DFT results

We ran r2SCAN+rVV10 shifted to the HSE06 gap on MgSO4·11H2O [P-1] and found that its index of refraction at 38° to the b-axis for a wavelength of 589 nm is 1.43, its refractive index at 589 nm in a direction 3° from the a axis is 1.45 and its n (λ = 589 nm, E at 23° to c) is 1.45.
When AgUCl6 [C2/m] is calculated with r2SCAN+rVV10 shifted to the HSE06 gap, the refractive index nb at 589 nm is 2.02, the n (λ = 589 nm, E at 30° to c) is 2.23 and the refractive index at 589 nm in a direction 50° from the a axis is 2.29.
We ran r2SCAN+U shifted to the HSE06 gap on KCeBr3 [C2/m] and found that its refractive index nb at 589 nm is 1.48, its n (λ = 589 nm, E nearly ⊥ bc) is 1.90 and its n (λ = 589 nm, E at 3° to c) is 2.86.
When Rb4AuBr3 [Cmmm] is calculated with r2SCAN+rVV10 shifted to the HSE06 gap, the index of refraction for a-polarized light (589 nm) is 1.80, the refractive index nb at 589 nm is 1.79 and the real part of the refractive index for E ∥ c at 589 nm is 1.81.
We ran r2SCAN+U+rVV10 shifted to the HSE06 gap on Ag5CrBr8 [Cmmm] and found that its index of refraction for a-polarized light (589 nm) is 2.28, its refractive index nb at 589 nm is 2.28 and its real part of the refractive index for E ∥ c at 589 nm is 2.31.
We ran r2SCAN+rVV10 shifted to the HSE06 gap on SnGe2Br6 [P-3m1] and found that its ordinary refractive index at 589 nm is 2.58 and its real part of the refractive index for E ∥ c at 589 nm is 2.49.
We ran r2SCAN shifted to the HSE06 gap on Ba2CuIrO6 [I4/m] and found that its ordinary refractive index at 589 nm is 4.23 and its real part of the refractive index for E ∥ c at 589 nm is 2.88.
When LiBiI4 [P2/m] is calculated with r2SCAN+rVV10 shifted to the HSE06 gap, the n (λ = 589 nm, E at 40° to c) is 2.64, the refractive index nb at 589 nm is 2.72 and the refractive index at 589 nm in a direction 21° from the a axis is 2.78.
When CsNaHg2Br6 [R-3] is calculated with r2SCAN+rVV10 shifted to the HSE06 gap, the ordinary refractive index at 589 nm is 1.92 and the real part of the refractive index for E ∥ c at 589 nm is 1.89.
We ran r2SCAN shifted to the HSE06 gap on Ca3PuHf2N6 [C2/m] and found that its refractive index at 589 nm in a direction 31° from the a axis is 2.80, its n (λ = 589 nm, E at 46° to c) is 3.02 and its refractive index nb at 589 nm is 3.56.
We ran r2SCAN shifted to the HSE06 gap on LiCrHfSe4 [P2/m] and found that its n (λ = 589 nm, E at 11° to c) is 3.06, its refractive index nb at 589 nm is 4.28 and its refractive index at 589 nm in a direction 11° from the a axis is 4.28.
When Tl2Cu2ThSe4 [C2/m] is calculated with r2SCAN+rVV10 shifted to the HSE06 gap, the refractive index nb at 589 nm is 3.31, the refractive index at 589 nm nearly normal to the ab plane is 3.39 and the refractive index at 589 nm in a direction 9° from the a axis is 3.48.